Computed values

the gas-phase protolysis Ti(CH3)Cl3 + HCl → TiCl4 + CH4 by ωB97X-D3(BJ) => internuclear separation of the reacting Ti–C bond in the first reactant 2.01 Å, Mayer bond order of the reacting Ti-C bond in the first reactant 1.20, atomic charge of Ti in the first reactant from Hirshfeld population analysis 0.45 e, length of the hydrogen–chlorine bond that reacts in the second reactant 1.28 Å, H–Cl Mayer bond order in the second reactant (reacting bond) 0.99
gaseous TiMeCl3⁻, doublet, anion of: trichloro(methyl)titanium by ωB97X-D3(BJ) => distance between Ti and C 2.102 Å, distance from the titanium centre to a ligand chlorine atom 2.309 Å, narrowest C–Ti–Cl angle 102 degrees, max. bond angle C-Ti-Cl 109 degrees, min ∠Cl-Ti-Cl 108 degrees, maximum bond angle θ(Cl-Ti-Cl) 115 degrees
exchange reaction Ti(CH₃)Cl₃(g) + AlH₃(g) → TiHCl₃(g) + AlH₂(CH₃)(g) by ωB97X-D3(BJ) => internuclear separation of the reacting Ti–C bond in the first reactant 2.01 Å, Mayer bond order of the reacting Ti-C bond in the first reactant 1.20, atomic charge of Ti in the first reactant from Hirshfeld population analysis 0.45 e, length of the aluminum–hydrogen bond that reacts in the second reactant 1.59 Å, Al–H Mayer bond order in the second reactant (reacting bond) 0.95, Hirshfeld partial charge on the Al atom of the second reactant 0.49 e
transition state of the gas-phase silylation TiCpCl3 + SiH4 → Ti(SiH3)Cl3 + CpH, singlet path by ωB97X-D3(BJ) => r(Ti–C) for the bond being broken 2.38 Å, bond order (Mayer) of the Ti–C bond undergoing cleavage 0.94, r(H–Si) for the bond being broken 1.91 Å, bond order (Mayer) of the H–Si bond undergoing cleavage 0.26, incipient Ti–Si bond distance 2.68 Å, Mayer bond order between the bond-forming Ti and Si atoms 0.65
gaseous Ti(vinyl)Cl3 by PBE0-D3(BJ) => Ti-L bond length (L bound through C) 2.012 Å, Ti-L bond length (L bound through Cl) 2.176 Å, IAO charge on the central Ti 1.23 e, QTAIM charge on the central Ti 2.02 e
gaseous Ti(iPr)(OMe)3⁺, doublet, cation of: isopropyltrimethoxotitanium by ωB97X-D3(BJ) => distance from the titanium centre to a ligand carbon atom 2.330 Å, distance from the titanium centre to a ligand oxygen atom 1.743 Å, narrowest C–Ti–O angle 104 degrees, max. bond angle C-Ti-O 105 degrees, min ∠O-Ti-O 113 degrees, maximum bond angle θ(O-Ti-O) 114 degrees
gaseous TiMe3⁺, singlet, cation of: trimethyltitanium by ωB97X-D3(BJ) => distance from the titanium centre to a ligand carbon atom 1.995 Å, C–Ti–C angle 104 degrees
gaseous TiEtCl3⁺, doublet, cation of: trichloro(ethyl)titanium by ωB97X-D3(BJ) => distance from the titanium centre to a ligand carbon atom 2.298 Å, distance from the titanium centre to a ligand chlorine atom 2.121 Å, narrowest C–Ti–Cl angle 103 degrees, max. bond angle C-Ti-Cl 105 degrees, min ∠Cl-Ti-Cl 114 degrees, maximum bond angle θ(Cl-Ti-Cl) 115 degrees